[r2SCAN] ScCu3In2O6 [C2/m, monoclinic], neutral In vacancy, 36-atom cell, from the pure elements (remark: doubtful: it includes the strain energy of another functional's geometry): E_f = 5.32 eV
[PBEsol] CoF2 [P42/mnm], neutral Co vacancy, 24-atom cell (remark: doubtful): M_tot per cell = 19 μB
[r²SCAN+D3(BJ)] Bi2Sb2SeTe5 [Pm, monoclinic]: mean interlayer d-spacing = 10.28 angstrom
[PBE] Ti2SiGe [P2/m, monoclinic], neutral Si-on-Ge antisite defect, 24-atom cell, from the pure elements: E_f = -0.12 eV
[BLYP] BaAl2P2 [P63/mmc]: formation enthalpy = -0.92 eV/atom
[PBEsol] YSc2AlN4 [R3m, rhombohedral], Ti substitutional on Y, 1 in 4: unit-cell edge length a = 3.146 angstrom, cell parameter along the c axis = 30.61 angstrom, mean distance between the dopant and its 6 nearest neighbours = 2.180 angstrom, ΔV_atom/V_atom = -2.679 %
[PBE] Ga3As2P(100) [I-4m2, tetragonal], 10.0 Å film: ionisation energy = 5.00 eV
[PBEsol] Hf5Nb3C8 [P4/mmm, tetragonal], P substitutional on C (site 5 of 5), 6.25% P: unit-cell edge length a = 3.248 angstrom, cell parameter along the c axis = 18.30 angstrom, mean distance between the dopant and its 6 nearest neighbours = 2.364 angstrom, ΔV_atom/V_atom = 2.786 %